Simulation summary

A nitrogen substitutional on oxygen in hafnium zirconate in No. 7 (polar orthorhombic phase, Hf and Zr in alternate (001) planes, charge +3, at a 3-fold site of O, C1 symmetry, local vibrational mode: the 2nd highest of 2, mainly a stretch of O-N) was studied in HSE06 at r2SCAN's lattice (remark: its lab check passed, but had no case like this; the structure may be metastable in r2SCAN; may lie within the host's longitudinal optical band), where its vibrational frequency in the harmonic approximation equals 908 cm-1.
the gas-phase dissociation TaCl5(NHMe2)⁺ (in loosely held pieces) → TaCl4(NHMe2) + Cl⁺ was studied in ωB97M-V//ωB97X-D3(BJ) (remark: not checked against measurements), where its E$_{diss}$ at 0 K equals 7.52 eV.
Within HSE06 on r2SCAN geometries, an O atom (bonded to 2 Ga and 1 Zn; 2.75 Å from the defect) at an O vacancy holding two H (charge +2; as one H on metal and a hydroxyl; the missing O was bonded to 3 Ga; nearest metals Ga at 1.6 Å, Ga at 2.0 Å, Ga at 2.3 Å, Zn at 3.1 Å and Ga at 3.2 Å) in Ga-Zn-O in the amorphous phase (Ga:Zn at. ratio 2:1) (remark: such values missed their lab check; a learned potential made the glass) is found to have a ¹⁷O quadrupolar coupling constant C_Q of 4.57 MHz.
Cl/NiSi(111) (Ni/Si termination, Si precoverage 13.0 nm⁻²) (cell cross-section 1.16 nm^2) was studied in rev-vdW-DF2, where its net Bader charge of the adsorbate equals -0.75 e, its change in surface work function after adsorption equals 0.17 eV and its highest-frequency harmonic mode of the adsorbate equals 301 cm-1.
Within DFT (r2SCAN), a magnesium substitutional on titanium in tetragonal lead(II) titanate is found to have a nearest-neighbour Mg–O distance, charge state -1 of 2.01 Å and an off-center distance of the Mg dopant, charge state -1 of 0.03 Å.
Within binary-encounter-Bethe (BEB) theory on Hartree-Fock orbitals with an ωB97M-V threshold, gaseous Ni(vtms)(CO)2 (name: dicarbonyl(vinyltrimethylsilane)nickel) (remark: not checked against measurements; its ionization threshold is unsure; Hartree-Fock's electronic state may differ from DFT's) is found to have a total electron ionization cross section at 50 eV of 21.1 Å², a total electron ionization cross section at 70 eV of 23.3 Å², a total electron ionization cross section at 100 eV of 23.5 Å², a total electron ionization cross section at 200 eV of 19.8 Å², a total electron ionization cross section at 500 eV of 12.3 Å² and a total electron ionization cross section at 1000 eV of 7.67 Å².
the gas-phase reaction MgCpMe → MgCp + Me was studied in a collision-limit estimate on ωB97M(2)//PBE0-D3(BJ) (remark: not checked against measurements), where its log₁₀ of the upper-bound high-pressure-limit rate coefficient in s⁻¹ at 200 °C equals -11.7, its log₁₀ of the upper-bound high-pressure-limit rate coefficient in s⁻¹ at 300 °C equals -6.5 and its log₁₀ of the upper-bound high-pressure-limit rate coefficient in s⁻¹ at 400 °C equals -2.9.
Within DFT (r2SCAN), aluminium in No. 225 (uniaxial tension along [100] superimposed on a constant hydrostatic pressure of 8 GPa, other stress components relaxed, stress and strain relative to the hydrostatic state) (remark: past the first instability in r2SCAN) is found to have a length of the most stretched Al–Al bond at 32.5% tensile strain of 3.174 Å, a length of the most stretched Al–Al bond at 35% tensile strain of 3.212 Å, a length of the most stretched Al–Al bond at 37.5% tensile strain of 3.250 Å, a length of the most stretched Al–Al bond at 40% tensile strain of 3.288 Å and a length of the most stretched Al–Al bond at 42.5% tensile strain of 3.327 Å.